First-principles data

* La3GeS2 in C2/m, #12, C2/m order: mTASK DOS near EF (about ±0.4 eV) 0.287 states/eV per atom
* La4ZnCd2HgSi4 in C2, #5, at 6 GPa: r2SCAN-L DOS near EF (about ±0.4 eV) 0.581 states/eV per atom
* Ir6GaAl5 in Cmmm: vdW-DF3-opt1 DOS near EF (about ±0.4 eV) 0.387 states/eV per atom
* C18H8N4Te2 in C2/m, #12, at 1 GPa: DFT (r2SCAN) DOS near EF (about ±0.4 eV) 0.124 states/eV per atom
* Fe2Pd3Au in P4/mmm, #123, no spin: DFT (LDA) DOS near EF (about ±0.4 eV) 1.860 states/eV per atom
* Ge8SiC7 in P3m1, #156, +1.6% biaxial strain in the (0001) plane: GFN1-xTB (tight binding) DOS near EF (about ±0.4 eV) 0.257 states/eV per atom, total energy per atom referenced to zero strain 7.037 meV/atom, mean biaxial stress (tension positive) 4.890 GPa
* L21 MnCo2Al: r2SCAN+rVV10 (remark: doubtful: the average over energy may be far from the value at the Fermi level itself, and can even change the other way) DOS near EF (about ±0.4 eV) 0.768 states/eV per atom
* Nb3Ru5Ni4 in Pmmm, #47, -2% biaxial strain in the (100) plane: WC DOS near EF (about ±0.4 eV) 0.842 states/eV per atom
* Magnéli phase Ti9O17, +2% biaxial strain in the (010) plane, other dimensions held: r2SCAN+D3(BJ)-ATM DOS near EF (about ±0.4 eV) 0.553 states/eV per atom, total energy per atom referenced to zero strain 12.30 meV/atom, mean biaxial stress (tension positive) 8.822 GPa
* PdNi6Ag3Sn2 in P-3m1, #164, on the lattice of PdNi6Cu3Sn2: SOGGA DOS near EF (about ±0.4 eV) 0.677 states/eV per atom
* CrZn12 in Im-3: HSE12s (remark: not the ground state) DOS near EF (about ±0.4 eV) 0.310 states/eV per atom, spin polarization around the Fermi energy 4.11 %, largest atomic spin magnetic moment 4.067 μB
* Ti9Al3C2N in P-3m1, -3.6% biaxial strain in the (10-10) plane: DFT (LDA) DOS near EF (about ±0.4 eV) 0.715 states/eV per atom
* ScTiPbN in P-3m1, #164, P-3m1 order with 17% unlike pairs: DFT (LDA) DOS near EF (about ±0.4 eV) 0.528 states/eV per atom
* Hf6Co4Cu5Au in Amm2, #38, at 8 GPa: DFT (r2SCAN) DOS near EF (about ±0.4 eV) 0.669 states/eV per atom
* NiIrPt4Al8 in P2/m: DFT (r2SCAN) DOS near EF (about ±0.4 eV) 0.238 states/eV per atom, Hill-averaged shear modulus GH 83.84 GPa, Young's modulus E in the Hill approximation 217.1 GPa, Poisson's ratio (Voigt–Reuss–Hill average) 0.295, longitudinal sound velocity vl (polycrystalline) 5.397 km/s, transverse elastic wave velocity in the polycrystal 2.912 km/s
* MoN in I4/mmm, #139, on the lattice of CrN: DFT (r2SCAN) DOS near EF (about ±0.4 eV) 0.689 states/eV per atom